At the BLYP level, a neutral Pd self-interstitial (Pd_i) in hexagonal La2PdSb2 (space group P63mc, no. 186) (40-atom cell, chemical potentials of the pure elements) (remark: doubtful: it includes the strain energy of another functional's geometry) shows a formation enthalpy of 0.30 eV.